Task: estimate the ωB97X-D3(BJ) result for gaseous MoMeF3⁻ (quartet, anion of: trifluoro(methyl)molybdenum).
Answer: Mo–C distance 2.143 Å, shortest central atom–ligand distance d(Mo–F) 1.971 Å, largest Mo–F separation between centre and ligand 1.982 Å, smallest C–Mo–F valence angle 87 degrees, max. bond angle C-Mo-F 110 degrees and minimum F-Mo-F angle 85 degrees

Q: What does rev-vdW-DF2 give for an ordered monolayer of the alcohol C4H10O (R-OH → RO* + H*, R = butyl, H* on a surface anion) on pristine (001) facet of monoclinic-phase WO₃ (2-molecule cell, 3.69 molecules/nm²) (remark: this kind of calculation missed its lab check; such changes were mostly too negative; protons moved, so the layer isn't quite the equation's product)?
A: The work function shift relative to the uncoated surface, from the vacuum potential step in the absence of band bending is -2.04 eV.